Relaxed structures from a DFT study of Pd on Sb's site in BiSbTe3 (P2/m)

They can include metastable forms and reference structures, such as a clean host or a free molecule. Learned potentials proposed many of the starting structures, and made any amorphous part.

A periodic cell (Bi20PdSb19Te60, charge -1), relaxed in r2SCAN+rVV10:
100
Lattice="10.0357 4.3389 -10.3972 -2.5098 13.0166 10.3928 12.5419 4.3389 10.384" pbc="T T T"
Te 7.64 4.35 -6.69
Te 11.235 6.521 -6.647
Te 6.204 6.51 -3.916
Te 13.863 6.512 -3.738
Te 9.817 4.641 -3.367
Te 9.809 8.356 -3.375
Bi 5.066 4.429 -2.152
Sb 16.303 6.505 -1.978
Bi 12.531 8.658 -1.994
Sb 8.78 10.768 -1.956
Pd 8.766 6.495 -1.724
Te 7.663 4.551 -0.172
Te 7.666 8.426 -0.195
Te 3.793 2.185 -0.017
Te 3.78 6.504 -0.015
Te 15.079 8.685 0.015
Te 11.279 10.859 -0.001
Te 7.534 13.017 0.007
Te 7.533 17.345 -0.002
Te 11.38 6.507 0.107
Sb 13.758 6.51 1.936
Sb 13.841 15.185 1.948
Bi 2.505 4.342 2.002
Bi 10.036 4.34 2.027
Sb 6.305 6.508 1.956
Bi 2.509 8.673 2.015
Bi 10.036 8.681 2.021
Sb 13.844 10.849 1.998
Sb 21.344 10.845 1.995
Sb 6.298 10.867 2.029
Bi 10.044 13.04 2.038
Bi 17.562 12.997 2.032
Sb 6.333 15.209 1.973
Bi 10.041 17.4 1.983
Bi 17.548 8.626 2.085
Te 5.107 4.346 3.663
Te 5.109 8.672 3.674
Te 12.613 8.691 3.678
Te 5.138 12.968 3.66
Te 12.631 13.047 3.686
Te 20.151 13.012 3.704
Te 16.246 15.187 3.747
Te 12.65 17.417 3.653
Te 1.185 6.492 3.768
Te 8.712 6.516 3.751
Te 16.355 6.487 3.824
Te 8.731 10.862 3.764
Te 16.23 10.85 3.779
Te 8.735 15.24 3.755
Te 3.803 6.479 6.643
Te 11.366 6.5 6.625
Te 3.845 10.839 6.63
Te 11.359 10.851 6.63
Te 3.881 15.197 6.614
Te 11.341 15.22 6.637
Te 18.907 15.168 6.611
Te 7.455 4.333 6.701
Te -0.06 8.634 6.689
Te 7.454 8.674 6.7
Te 14.97 8.661 6.672
Te 7.483 13.046 6.689
Te 14.95 13.035 6.69
Te 14.992 17.357 6.706
Bi 17.599 12.946 8.245
Bi 10.044 13.031 8.348
Bi 10.047 4.332 8.359
Sb 6.249 6.492 8.406
Sb 13.81 6.515 8.375
Bi 2.512 8.673 8.357
Bi 10.036 8.667 8.366
Sb -1.25 10.815 8.387
Sb 6.276 10.873 8.384
Sb 13.783 10.852 8.387
Bi 2.541 13.044 8.351
Sb 13.795 15.193 8.415
Sb 6.262 15.255 8.413
Bi 17.589 17.328 8.367
Bi 10.021 17.381 8.383
Te 8.781 6.505 10.381
Te 5.03 8.692 10.384
Te 12.55 8.678 10.377
Te 8.789 10.849 10.391
Te 1.269 10.86 10.382
Te 5.032 13.024 10.4
Te 12.552 13.014 10.391
Te 8.805 15.192 10.411
Te 16.325 15.163 10.381
Te 12.558 17.364 10.412
Te 16.321 19.522 10.393
Sb 11.312 10.839 12.39
Bi 7.532 13.012 12.416
Sb 3.788 15.187 12.387
Sb 11.313 15.196 12.395
Bi 15.032 17.359 12.415
Te 10.122 13.02 14.088
Te 6.21 15.191 14.147
Te 10.114 17.366 14.086
Te 13.751 15.178 14.154
Te 8.858 15.167 17.025
Te 12.493 17.348 17.076

A periodic cell (Bi20PdSb19Te60, charge -3), relaxed in r2SCAN+rVV10:
100
Lattice="10.0357 4.3389 -10.3972 -2.5098 13.0166 10.3928 12.5419 4.3389 10.384" pbc="T T T"
Te 7.597 4.351 -6.71
Te 11.235 6.529 -6.658
Te 10.066 4.389 -3.868
Te 6.379 6.574 -3.865
Te 13.86 6.507 -3.795
Te 9.952 8.678 -3.702
Pd 8.037 5.11 -2.275
Bi 5.18 4.456 -2.175
Bi 12.455 8.68 -2.117
Sb 8.833 10.76 -2.11
Sb 16.282 6.517 -1.99
Te 11.292 10.845 -0.06
Te 3.781 2.186 0.001
Te 3.789 6.513 -0.028
Te 11.277 6.492 -0.013
Te 7.527 8.641 -0.012
Te 15.051 8.675 -0.03
Te 7.532 13.035 -0.021
Te 7.501 4.377 0.185
Sb 13.707 6.512 1.868
Sb 6.329 10.742 1.873
Sb 13.834 15.239 1.922
Bi 2.526 4.355 2.009
Bi 10.043 4.36 2.015
Sb 6.29 6.543 1.952
Bi 17.508 8.642 2.031
Bi 2.513 8.685 2.005
Bi 10.026 8.669 1.973
Sb 21.323 10.814 1.983
Sb 13.804 10.865 1.969
Bi 10.04 13.008 2.008
Bi 17.552 13.014 2.018
Sb 6.299 15.121 1.985
Bi 10.045 17.382 1.986
Te 12.6 8.667 3.646
Te 5.088 4.354 3.688
Te 1.204 6.537 3.748
Te 16.228 6.514 3.739
Te 5.08 8.74 3.69
Te 8.72 10.821 3.698
Te 16.205 10.858 3.74
Te 5.106 13.015 3.664
Te 12.616 13.002 3.669
Te 20.153 13.031 3.677
Te 8.734 15.154 3.719
Te 16.235 15.206 3.727
Te 12.605 17.326 3.69
Te 8.711 6.534 3.752
Te 3.817 15.184 6.53
Te 3.844 6.514 6.618
Te 11.364 6.508 6.625
Te 11.356 10.845 6.628
Te 3.843 10.875 6.617
Te 11.357 15.183 6.625
Te 18.895 15.179 6.574
Te 7.452 4.338 6.688
Te -0.06 8.702 6.683
Te 7.451 8.673 6.695
Te 14.961 8.675 6.671
Te 7.476 12.953 6.66
Te 14.99 13.02 6.677
Te 14.983 17.353 6.687
Sb 6.259 15.484 8.192
Bi 2.532 8.691 8.346
Bi 10.016 13.031 8.329
Bi 17.624 12.976 8.286
Bi 2.541 13.054 8.346
Bi 10.007 17.379 8.313
Bi 10.048 4.342 8.362
Sb 6.245 6.507 8.397
Sb 13.803 6.528 8.377
Bi 10.048 8.68 8.367
Sb -1.264 10.842 8.398
Sb 13.8 10.831 8.36
Sb 6.288 10.891 8.352
Sb 13.794 15.182 8.388
Bi 17.585 17.336 8.352
Te 12.547 4.353 10.375
Te 8.786 6.512 10.383
Te 5.017 8.674 10.384
Te 12.553 8.69 10.371
Te 1.267 10.862 10.361
Te 8.785 10.855 10.385
Te 5.017 13.031 10.412
Te 12.545 13.029 10.379
Te 8.778 15.21 10.384
Te 16.312 15.197 10.355
Te 12.549 17.36 10.361
Te 16.304 19.529 10.365
Sb 11.291 15.213 12.332
Sb 11.323 10.862 12.365
Bi 7.515 13.047 12.402
Sb 3.758 15.168 12.374
Bi 15.052 17.36 12.436
Te 10.123 13.04 14.06
Te 6.202 15.197 14.149
Te 13.735 15.195 14.128
Te 10.146 17.38 14.071
Te 8.857 15.188 17.013
Te 12.493 17.371 17.076

A periodic cell (Bi10PdSb9Te30, charge -1), relaxed in r2SCAN+rVV10:
50
Lattice="-7.5259 8.6777 0.0044 5.0161 4.3389 10.3884 2.5098 8.6777 -10.3928" pbc="T T T"
Sb 1.204 10.912 -8.37
Bi -2.528 13.056 -8.339
Te 0.033 8.651 -6.717
Te 0.023 12.95 -6.66
Te 3.67 10.86 -6.611
Te -3.899 15.235 -6.62
Te -1.207 6.515 -3.759
Te -1.252 15.173 -3.805
Te -5.088 13.058 -3.679
Te 2.4 12.997 -3.635
Te -0.938 10.795 -3.497
Te 2.26 8.939 -3.416
Bi 4.969 13.033 -2.077
Sb 1.255 15.141 -2.096
Bi -2.506 8.68 -2.026
Sb -6.285 10.887 -2.005
Bi -2.448 12.985 -2.031
Bi -2.514 17.349 -2.011
Sb 1.246 6.56 -1.949
Pd 1.264 10.871 -1.821
Te 0.138 12.773 -0.219
Te 3.563 10.831 -0.131
Te -0.038 4.327 0.018
Te -3.799 6.496 0.031
Te 3.751 6.491 0.014
Te -0.024 8.662 0.042
Te -3.783 10.849 0.007
Te 7.494 13.008 -0.006
Te 3.718 15.2 -0.003
Te -0.028 17.362 0.009
Sb -1.217 6.609 1.922
Sb 6.239 10.877 1.89
Bi 2.451 4.353 2.035
Bi -5.073 8.702 2.04
Bi 2.479 8.65 2.039
Sb -1.234 10.862 1.953
Bi 2.495 13.004 2.002
Sb -1.227 15.198 2.066
Te 5.119 8.626 3.657
Te -2.431 8.682 3.666
Te -2.441 12.996 3.688
Te 1.169 6.502 3.77
Te 1.197 10.839 3.753
Te 1.206 15.164 3.769
Te 3.794 6.523 6.613
Te -3.753 10.845 6.641
Te -0.106 8.704 6.691
Te -0.099 13.054 6.715
Bi 2.496 8.681 8.348
Sb -1.308 10.858 8.444

A periodic cell (Bi20PdSb19Te60, charge -3), relaxed in r2SCAN+rVV10:
100
Lattice="10.0357 4.3389 -10.3972 -2.5098 13.0166 10.3928 12.5419 4.3389 10.384" pbc="T T T"
Te 7.576 4.341 -6.736
Te 11.222 6.494 -6.657
Te 9.884 4.352 -3.766
Te 6.317 6.532 -3.798
Te 13.888 6.5 -3.828
Te 9.876 8.686 -3.787
Pd 10.308 6.529 -2.26
Bi 12.367 8.573 -2.159
Bi 5.095 4.447 -2.125
Sb 8.786 10.768 -2.052
Sb 16.268 6.512 -2.005
Te 11.269 10.816 -0.067
Te 3.762 2.19 -0.01
Te 7.544 4.366 0.025
Te 3.765 6.516 -0.01
Te 7.539 8.663 -0.005
Te 15.029 8.664 -0.038
Te 7.52 13.026 -0.03
Te 11.291 6.492 0.19
Sb 6.305 6.518 1.943
Sb 6.312 10.772 1.888
Bi 2.498 4.34 2.014
Bi 10.015 4.337 2.033
Sb 13.843 6.513 1.989
Bi 2.507 8.686 2.002
Bi 10.001 8.693 1.999
Bi 17.504 8.66 1.981
Sb 13.799 10.847 1.971
Sb 21.318 10.809 1.962
Bi 10.015 13 1.994
Bi 17.531 13.016 1.981
Sb 6.274 15.132 1.989
Sb 13.793 15.228 1.968
Bi 10.052 17.362 1.993
Te 20.106 12.998 3.646
Te 12.593 17.327 3.648
Te 5.085 4.349 3.655
Te 1.191 6.519 3.727
Te 5.087 8.679 3.652
Te 12.604 8.678 3.666
Te 16.206 10.842 3.709
Te 8.692 10.872 3.735
Te 5.078 13.02 3.653
Te 12.592 12.991 3.65
Te 8.722 15.162 3.706
Te 16.224 15.169 3.716
Te 8.699 6.517 3.753
Te 16.284 6.505 3.754
Te 3.84 6.507 6.609
Te 11.353 6.529 6.632
Te 3.825 10.875 6.633
Te 11.338 10.867 6.638
Te 3.843 15.226 6.619
Te 11.358 15.198 6.634
Te 18.872 15.18 6.593
Te 7.451 4.338 6.688
Te -0.081 8.683 6.694
Te 7.452 8.704 6.705
Te 14.983 8.697 6.703
Te 14.964 13.038 6.703
Te 7.449 13.052 6.703
Te 14.973 17.348 6.694
Bi 10.043 4.343 8.346
Bi 2.516 8.645 8.323
Bi 17.62 12.936 8.259
Bi 10.047 13.066 8.339
Sb 6.282 15.278 8.332
Bi 17.565 17.328 8.342
Bi 9.867 17.467 8.262
Sb 6.207 6.499 8.377
Sb 13.791 6.52 8.4
Bi 10.031 8.69 8.361
Sb -1.273 10.835 8.396
Sb 6.253 10.872 8.389
Sb 13.781 10.853 8.379
Bi 2.522 13.048 8.358
Sb 13.752 15.196 8.385
Te 5.001 8.668 10.348
Te 12.532 4.344 10.354
Te 8.778 6.504 10.366
Te 12.539 8.683 10.375
Te 1.253 10.849 10.354
Te 8.771 10.855 10.383
Te 5.008 13.02 10.396
Te 12.528 13.021 10.381
Te 8.775 15.21 10.389
Te 16.308 15.187 10.375
Te 12.518 17.366 10.378
Te 16.296 19.524 10.351
Sb 3.818 15.284 12.279
Sb 11.292 10.849 12.365
Bi 7.498 13.042 12.407
Sb 11.303 15.214 12.352
Bi 15.046 17.34 12.362
Te 10.094 13.011 14.053
Te 13.736 15.189 14.119
Te 10.112 17.348 14.08
Te 6.166 15.154 14.15
Te 8.834 15.183 17.015
Te 12.481 17.382 17.087

A periodic cell (Bi10PdSb9Te30, charge -3), relaxed in r2SCAN+rVV10:
50
Lattice="-7.5259 8.6777 0.0044 5.0161 4.3389 10.3884 2.5098 8.6777 -10.3928" pbc="T T T"
Sb 1.332 10.888 -8.406
Bi -2.488 13.078 -8.381
Te 0.185 8.644 -6.712
Te 0.159 13.016 -6.736
Te 3.78 10.868 -6.604
Te -3.684 15.178 -6.596
Te -1.304 10.832 -4.121
Te -1.098 6.535 -3.787
Te -1.083 15.153 -3.784
Te 2.476 8.672 -3.662
Te -5.07 12.992 -3.685
Te 2.445 13 -3.623
Sb 1.39 6.545 -2.107
Bi -2.283 8.809 -2.125
Bi -2.29 12.815 -2.149
Bi 4.974 12.995 -2.066
Sb 1.356 15.093 -2.055
Bi -2.513 17.277 -2.109
Sb -6.248 10.83 -1.996
Pd -0.225 10.781 -1.729
Te 0.047 4.334 0.025
Te -3.712 6.537 -0.001
Te -7.468 8.676 0.018
Te 0.114 8.702 0.034
Te -3.719 10.837 0.003
Te 3.884 10.83 0.034
Te 0.152 12.942 -0.016
Te -3.71 15.149 -0.013
Te 3.852 15.187 -0.017
Te 0.046 17.345 0.023
Sb -1.169 6.564 1.932
Sb -1.134 10.82 1.93
Sb 6.299 10.812 1.881
Sb -1.164 15.125 1.895
Bi 2.577 4.344 2.016
Bi 2.612 8.643 2.009
Bi -5.009 8.668 2.044
Bi 2.599 13.01 2.025
Te 5.185 8.637 3.648
Te -2.336 8.679 3.658
Te 1.289 10.85 3.745
Te -2.355 12.993 3.657
Te 1.208 15.161 3.705
Te 1.278 6.509 3.754
Te 3.851 6.515 6.632
Te -3.714 10.817 6.618
Te -0.013 8.719 6.709
Te -0.114 13.008 6.717
Bi 2.601 8.707 8.369
Sb -1.243 10.847 8.404

A periodic cell (Bi20PdSb19Te60, charge -3), relaxed in r2SCAN+rVV10:
100
Lattice="10.0357 4.3389 -10.3972 -2.5098 13.0166 10.3928 12.5419 4.3389 10.384" pbc="T T T"
Te 7.619 4.318 -6.735
Te 11.239 6.507 -6.659
Te 6.238 6.515 -4.115
Te 13.842 6.506 -3.792
Te 9.944 4.396 -3.65
Te 9.924 8.615 -3.645
Bi 5.227 4.509 -2.155
Bi 12.446 8.659 -2.097
Sb 8.835 10.748 -2.091
Sb 16.271 6.49 -2.004
Pd 7.317 6.472 -1.722
Te 3.792 2.2 -0.021
Te 7.609 4.365 0.021
Te 3.769 6.503 -0.016
Te 11.338 6.492 0.037
Te 7.601 8.631 -0.018
Te 15.066 8.668 -0.031
Te 11.29 10.848 -0.047
Te 7.546 13.019 -0.034
Sb 6.34 6.499 1.92
Sb 13.778 6.497 1.9
Sb 6.307 10.797 1.925
Sb 13.796 10.84 1.938
Sb 13.821 15.219 1.946
Bi 2.519 4.347 2.003
Bi 10.077 4.353 2.015
Bi 17.537 8.63 2.013
Bi 2.534 8.665 1.996
Bi 10.063 8.661 1.983
Sb 21.344 10.82 1.97
Bi 10.025 13.035 2.007
Bi 17.555 13.002 1.995
Sb 6.32 15.142 1.952
Bi 10.06 17.393 1.983
Te 5.111 4.345 3.648
Te 5.125 8.649 3.64
Te 5.118 12.999 3.638
Te 12.609 12.996 3.637
Te 1.209 6.508 3.732
Te 8.734 6.505 3.733
Te 16.301 6.483 3.728
Te 12.632 8.667 3.651
Te 8.728 10.834 3.703
Te 16.191 10.834 3.691
Te 20.144 13.011 3.653
Te 8.732 15.185 3.713
Te 16.247 15.171 3.717
Te 12.616 17.333 3.653
Te 3.832 6.504 6.63
Te 11.37 6.518 6.624
Te 11.357 10.848 6.621
Te 3.852 10.882 6.633
Te 3.912 15.227 6.589
Te 11.366 15.184 6.622
Te 18.926 15.157 6.582
Te 7.458 4.338 6.694
Te -0.051 8.7 6.686
Te 7.465 8.694 6.698
Te 14.985 8.689 6.694
Te 7.488 13.019 6.673
Te 14.975 13.028 6.694
Te 14.992 17.342 6.693
Bi 17.745 12.839 8.228
Bi 10.057 4.332 8.346
Bi 2.528 8.683 8.34
Sb 13.811 10.841 8.35
Bi 10.066 13.016 8.342
Sb 6.35 15.28 8.279
Bi 17.594 17.294 8.348
Bi 9.964 17.354 8.29
Sb 6.245 6.497 8.388
Sb 13.823 6.543 8.368
Bi 10.048 8.67 8.353
Sb -1.25 10.847 8.39
Sb 6.279 10.871 8.383
Bi 2.564 13.083 8.351
Sb 13.803 15.157 8.376
Te 16.335 15.151 10.341
Te 16.314 19.512 10.349
Te 12.553 4.343 10.367
Te 8.794 6.503 10.37
Te 5.029 8.677 10.361
Te 12.554 8.678 10.376
Te 8.795 10.845 10.38
Te 1.275 10.869 10.357
Te 5.036 13.018 10.395
Te 12.553 13.015 10.378
Te 8.811 15.183 10.394
Te 12.551 17.356 10.378
Sb 3.8 15.236 12.321
Sb 11.323 10.856 12.354
Bi 7.523 13.024 12.402
Sb 11.335 15.197 12.354
Bi 15.067 17.326 12.363
Te 10.121 13.011 14.054
Te 6.217 15.184 14.121
Te 13.766 15.175 14.115
Te 10.153 17.348 14.069
Te 8.857 15.177 17.021
Te 12.518 17.393 17.082

A periodic cell (Bi10PdSb9Te30, charge -3), relaxed in r2SCAN+rVV10:
50
Lattice="-7.5259 8.6777 0.0044 5.0161 4.3389 10.3884 2.5098 8.6777 -10.3928" pbc="T T T"
Sb 1.25 10.923 -8.346
Bi -2.522 13.082 -8.315
Te 0.105 8.675 -6.667
Te 0.091 13.026 -6.696
Te 3.735 10.883 -6.569
Te -3.764 15.214 -6.574
Te -1.321 10.836 -3.822
Te -1.166 15.177 -3.76
Te -1.186 6.551 -3.746
Te 2.449 8.647 -3.691
Te -5.103 13.03 -3.649
Te 2.415 13.042 -3.621
Pd 1.18 10.818 -3.151
Bi -2.457 12.937 -2.071
Bi -2.543 17.315 -2.057
Sb 1.327 6.577 -2.031
Bi -2.452 8.738 -2.045
Bi 4.956 13.021 -2.019
Sb 1.279 15.135 -2.025
Sb -6.288 10.847 -1.916
Te 0.019 0.024 0.028
Te 3.761 6.514 0.021
Te 0.019 8.721 0.033
Te -3.739 10.871 0.032
Te 3.804 10.858 0.049
Te 0.05 12.992 0.027
Te 3.793 15.213 0.026
Te 0.008 4.344 0.053
Te -3.766 6.528 0.054
Te -0.007 17.369 0.059
Sb -1.18 6.65 1.91
Sb 6.201 10.822 1.942
Sb -1.149 15.101 1.891
Sb -1.179 10.862 1.962
Bi 2.528 4.37 2.07
Bi -5.063 8.69 2.08
Bi 2.563 8.689 2.052
Bi 2.536 13.038 2.052
Te -2.386 8.7 3.686
Te 5.123 8.695 3.695
Te -2.388 13.012 3.699
Te 1.238 6.547 3.773
Te 1.229 10.861 3.779
Te 1.179 15.178 3.759
Te 3.817 6.53 6.675
Te -3.74 10.853 6.659
Te -0.077 8.711 6.754
Te -0.118 13.019 6.776
Bi 2.547 8.713 8.402
Sb -1.306 10.85 8.482

A periodic cell (Bi20PdSb19Te60, charge -3), relaxed in r2SCAN+rVV10:
100
Lattice="10.0357 4.3389 -10.3972 -2.5098 13.0166 10.3928 12.5419 4.3389 10.384" pbc="T T T"
Te 7.597 4.331 -6.728
Te 11.23 6.49 -6.664
Te 6.257 6.539 -3.862
Te 13.841 6.503 -3.801
Te 9.989 4.334 -3.732
Te 9.958 8.686 -3.732
Pd 8.733 6.496 -3.126
Bi 5.078 4.425 -2.145
Bi 12.475 8.679 -2.12
Sb 8.814 10.782 -2.098
Sb 16.269 6.512 -2.009
Te 11.286 10.849 -0.062
Te 3.77 2.185 -0.025
Te 7.554 4.369 -0.023
Te 3.767 6.507 -0.027
Te 11.29 6.495 -0.022
Te 7.546 8.644 -0.04
Te 15.052 8.675 -0.039
Te 7.532 13.024 -0.027
Sb 6.34 10.739 1.848
Sb 6.327 6.514 1.9
Sb 13.72 6.5 1.857
Bi 10.028 8.666 1.946
Bi 2.514 4.335 2.007
Bi 10.031 4.363 1.964
Bi 17.512 8.624 2.014
Bi 2.523 8.678 1.997
Sb 21.325 10.794 1.971
Sb 13.804 10.852 1.958
Bi 10.028 13.021 1.997
Bi 17.542 13.006 2.002
Sb 6.283 15.113 1.978
Sb 13.807 15.248 1.966
Bi 10.066 17.371 2
Te 5.1 4.346 3.632
Te 5.107 8.652 3.631
Te 12.6 8.659 3.621
Te 5.106 12.997 3.647
Te 12.603 12.997 3.646
Te 12.612 17.345 3.64
Te 1.201 6.511 3.717
Te 8.72 6.51 3.704
Te 16.243 6.494 3.729
Te 8.718 10.825 3.681
Te 16.211 10.835 3.71
Te 20.131 12.999 3.651
Te 8.725 15.167 3.711
Te 16.235 15.18 3.721
Te 3.832 6.508 6.618
Te 11.359 6.516 6.624
Te 11.353 10.848 6.625
Te 3.845 10.876 6.618
Te 3.865 15.232 6.587
Te 11.361 15.182 6.626
Te 18.886 15.177 6.582
Te 7.455 4.34 6.687
Te -0.064 8.7 6.685
Te 7.459 8.693 6.693
Te 14.983 8.687 6.686
Te 7.47 13.017 6.68
Te 14.976 13.031 6.691
Te 14.984 17.359 6.69
Bi 2.524 8.685 8.338
Bi 10.055 13.02 8.341
Bi 17.593 12.96 8.272
Bi 2.545 13.061 8.34
Sb 6.317 15.263 8.278
Bi 17.583 17.329 8.337
Bi 9.996 17.351 8.299
Bi 10.048 4.334 8.352
Sb 6.242 6.506 8.39
Sb 13.79 6.508 8.388
Bi 10.04 8.671 8.358
Sb -1.264 10.845 8.386
Sb 13.786 10.84 8.38
Sb 6.261 10.863 8.379
Sb 13.789 15.192 8.388
Te 1.265 10.859 10.345
Te 12.542 4.342 10.353
Te 8.781 6.504 10.367
Te 5.016 8.669 10.35
Te 12.546 8.679 10.364
Te 8.78 10.843 10.376
Te 5.021 13.011 10.383
Te 12.546 13.014 10.368
Te 8.8 15.176 10.384
Te 16.307 15.189 10.357
Te 12.551 17.353 10.371
Te 16.303 19.519 10.353
Sb 3.839 15.309 12.234
Sb 11.305 10.837 12.359
Bi 7.508 13.034 12.395
Sb 11.313 15.203 12.352
Bi 15.053 17.352 12.407
Te 10.105 13.008 14.044
Te 10.101 17.352 14.035
Te 6.203 15.201 14.095
Te 13.753 15.174 14.129
Te 8.846 15.188 17.011
Te 12.492 17.379 17.076

A periodic cell (Bi20PdSb19Te60, charge -2, atomic moments summing to 0.7 μB), relaxed in r2SCAN+rVV10:
100
Lattice="10.0357 4.3389 -10.3972 -2.5098 13.0166 10.3928 12.5419 4.3389 10.384" pbc="T T T"
Te 7.612 4.327 -6.704
Te 11.223 6.51 -6.645
Te 6.316 6.517 -3.767
Te 13.837 6.525 -3.766
Te 9.83 4.587 -3.46
Te 9.843 8.471 -3.463
Bi 5.04 4.404 -2.126
Sb 16.275 6.514 -1.996
Bi 12.497 8.675 -2.045
Sb 8.781 10.779 -2.003
Pd 8.657 6.514 -1.906
Te 7.625 8.509 -0.159
Te 7.614 4.507 -0.139
Te 3.776 2.182 -0.012
Te 3.765 6.504 -0.021
Te 11.277 6.508 0.009
Te 15.062 8.683 -0.01
Te 11.28 10.868 -0.013
Te 7.531 13.021 -0.01
Sb 6.302 6.518 1.93
Sb 13.69 6.504 1.859
Sb 6.305 10.798 1.907
Bi 2.498 4.34 2.015
Bi 10.013 4.346 1.993
Bi 2.498 8.674 2.006
Bi 10.01 8.69 1.98
Sb 13.819 10.849 1.987
Sb 21.325 10.821 1.984
Bi 10.019 13.035 2.027
Bi 17.55 13.006 2.022
Sb 6.298 15.165 1.979
Sb 13.814 15.223 1.962
Bi 10.041 17.384 2.014
Bi 17.523 8.634 2.051
Te 5.104 4.349 3.643
Te 5.099 8.661 3.641
Te 12.596 8.663 3.636
Te 5.128 12.96 3.627
Te 12.631 17.388 3.629
Te 1.187 6.492 3.75
Te 8.712 6.514 3.72
Te 16.259 6.487 3.74
Te 8.703 10.843 3.716
Te 12.612 13.011 3.663
Te 20.138 12.997 3.674
Te 8.713 15.209 3.749
Te 16.238 15.184 3.734
Te 16.234 10.841 3.753
Te 3.807 6.512 6.638
Te 11.356 6.521 6.634
Te 3.842 10.866 6.631
Te 11.346 10.856 6.63
Te 3.861 15.215 6.609
Te 11.335 15.21 6.621
Te 18.892 15.175 6.609
Te 7.45 4.352 6.706
Te -0.06 8.672 6.699
Te 7.45 8.703 6.706
Te 14.961 8.687 6.672
Te 14.961 13.03 6.682
Te 7.467 13.065 6.688
Te 14.976 17.366 6.697
Bi 10.038 13.032 8.337
Bi 17.582 12.965 8.28
Bi 17.574 17.328 8.35
Bi 9.99 17.378 8.341
Bi 10.044 4.343 8.364
Sb 6.236 6.509 8.405
Sb 13.79 6.516 8.387
Bi 2.515 8.687 8.359
Bi 10.031 8.677 8.367
Sb -1.259 10.834 8.388
Sb 13.774 10.848 8.38
Sb 6.267 10.88 8.386
Bi 2.533 13.047 8.35
Sb 13.769 15.187 8.384
Sb 6.268 15.279 8.372
Te 8.777 6.513 10.378
Te 5.024 8.691 10.375
Te 12.543 8.68 10.376
Te 1.258 10.866 10.379
Te 8.783 10.854 10.387
Te 5.019 13.029 10.393
Te 12.539 13.012 10.375
Te 8.79 15.188 10.392
Te 16.3 15.171 10.366
Te 12.541 17.36 10.38
Te 16.306 19.526 10.372
Sb 3.821 15.273 12.286
Sb 11.304 10.841 12.374
Bi 7.512 13.026 12.408
Sb 11.304 15.201 12.367
Bi 15.027 17.358 12.4
Te 10.094 17.354 14.046
Te 10.106 13.009 14.06
Te 6.201 15.197 14.115
Te 13.742 15.171 14.13
Te 8.844 15.19 17.027
Te 12.485 17.377 17.083
Te 10.036 17.355 20.762

A periodic cell (Bi20PdSb19Te60, charge -2, atomic moments summing to 0.7 μB), relaxed in r2SCAN+rVV10:
100
Lattice="10.0357 4.3389 -10.3972 -2.5098 13.0166 10.3928 12.5419 4.3389 10.384" pbc="T T T"
Te 7.601 4.324 -6.717
Te 11.222 6.501 -6.644
Te 13.841 6.519 -3.785
Te 6.463 6.505 -3.641
Te 9.917 8.572 -3.555
Te 9.836 4.578 -3.476
Bi 5.045 4.392 -2.097
Bi 12.518 8.691 -2.078
Sb 16.279 6.513 -2.015
Sb 8.805 10.788 -2.045
Pd 8.763 6.538 -1.907
Te 7.638 8.506 -0.172
Te 7.588 4.446 -0.086
Te 11.189 6.508 -0.076
Te 3.77 2.177 -0.011
Te 3.763 6.504 -0.017
Te 15.06 8.675 -0.022
Te 11.299 10.865 -0.022
Te 7.532 13.019 -0.018
Sb 6.306 6.519 1.926
Sb 13.692 6.502 1.851
Sb 6.31 10.797 1.906
Bi 2.5 4.336 2.023
Bi 10.026 4.35 1.992
Bi 17.527 8.637 2.023
Bi 2.497 8.67 2.008
Bi 10.021 8.684 1.968
Sb 21.328 10.818 1.979
Sb 13.82 10.851 1.975
Bi 10.024 13.03 2.012
Bi 17.551 13.008 2.012
Sb 6.301 15.164 1.96
Sb 13.802 15.233 1.972
Bi 10.057 17.377 2.023
Te 5.106 4.351 3.639
Te 5.101 8.661 3.638
Te 12.601 8.658 3.627
Te 5.12 12.956 3.612
Te 12.625 17.362 3.637
Te 1.188 6.494 3.749
Te 8.716 6.515 3.714
Te 16.225 6.482 3.702
Te 8.707 10.835 3.703
Te 16.25 10.834 3.74
Te 12.611 12.994 3.657
Te 20.138 12.993 3.67
Te 8.701 15.196 3.735
Te 16.235 15.178 3.728
Te 3.83 6.528 6.623
Te 11.359 6.521 6.632
Te 3.848 10.873 6.625
Te 11.349 10.853 6.628
Te 3.856 15.218 6.607
Te 11.338 15.198 6.615
Te 18.9 15.168 6.602
Te 7.452 4.35 6.694
Te -0.056 8.69 6.686
Te 7.454 8.705 6.701
Te 14.975 8.697 6.668
Te 14.975 13.019 6.677
Te 7.47 13.066 6.682
Te 14.978 17.361 6.684
Bi 2.525 8.695 8.348
Bi 2.53 13.049 8.344
Bi 10.044 13.031 8.338
Bi 17.602 12.97 8.305
Bi 17.575 17.326 8.34
Bi 10.001 17.377 8.333
Bi 10.046 4.341 8.357
Sb 6.247 6.515 8.397
Sb 13.793 6.519 8.387
Bi 10.036 8.677 8.363
Sb -1.261 10.84 8.386
Sb 13.782 10.846 8.377
Sb 6.27 10.885 8.385
Sb 13.776 15.175 8.373
Sb 6.274 15.272 8.364
Te 12.544 4.34 10.361
Te 8.782 6.509 10.375
Te 5.028 8.686 10.362
Te 12.543 8.677 10.376
Te 8.783 10.85 10.383
Te 1.255 10.863 10.368
Te 5.013 13.026 10.388
Te 12.541 13.012 10.371
Te 8.787 15.187 10.385
Te 16.305 15.17 10.362
Te 12.536 17.358 10.369
Te 16.301 19.519 10.355
Sb 3.844 15.309 12.248
Sb 11.304 10.836 12.373
Bi 7.508 13.024 12.405
Sb 11.302 15.196 12.358
Bi 15.029 17.347 12.38
Te 10.096 17.355 14.037
Te 10.104 13.007 14.056
Te 6.201 15.199 14.106
Te 13.738 15.175 14.122
Te 8.844 15.187 17.021
Te 12.479 17.379 17.077
